We ran DFT (r2SCAN) on Al on Si's site next to Be on Si's site in 4H-SiC (P63mc) (in its lowest form at each charge) (remark: the spin is unsure; not checked against measurements) and found that its algebraically smallest eigenvalue of Pij, the elastic dipole tensor, in the 0 charge state (positive if the crystal expands) is -2.3 eV, its median of the three elastic dipole tensor eigenvalues for the defect with charge 0 (positive when the crystal tends to expand) is 4.8 eV and its largest eigenvalue of the defect force-dipole tensor at charge 0 (positive when the defect expands the lattice) is 7.9 eV.